When zinc-blende MgSe (-1.5% (001) biaxial strain) is calculated with PET-OMat-S (machine-learned potential), the volume is 26.7 Å³/atom.
When Al2IBr in C2/m is calculated with rev-vdW-DF2, the volume is 35.9 Å³/atom.
When Ca₄MgCdP₂As₂ in Cm is calculated with HSE06 hybrid DFT, the volume is 24.7 Å³/atom.
When Hg₃GeO₄ in P1 (+0.75% (100) biaxial strain) is calculated with rev-vdW-DF2, the volume is 18.1 Å³/atom.